{"formula": "MgIn2Sn", "sg": "Cmmm", "xc": "revPBE+D3", "remark": "doubtful", "density of states within about 0.4 eV of the Fermi level [states/eV per atom]": 0.423}
{"formula": "beta-Ge3N4", "sg": "P63/m", "case": "(0001) surface, 6.2 Å film", "xc": "PBE", "electron affinity [eV]": 4.9}